Computed values

| Crystal | Case | Method | Remark | Intensity-weighted average harmonic wavenumber [1/cm] |
|---|---|---|---|---|
| α-cristobalite SiO2(101) surface with 4.9 single silanol groups per nm² | band of the O-H stretch of weakly hydrogen-bonded OH bonded to Si (the lower in wavenumber of 2 such; 2 modes per cell) at the reacting site after the step O-SiMe3* + AlCl3 → O-AlCl2* + SiMe3Cl (earlier: SiMe3(NMe2) binds at O-H and loses NMe2 as HNMe2), 1.6 nm² surface cell | rev-vdW-DF2 | such values missed their lab check in r2SCAN+rVV10; the product may have lower forms | 3531 |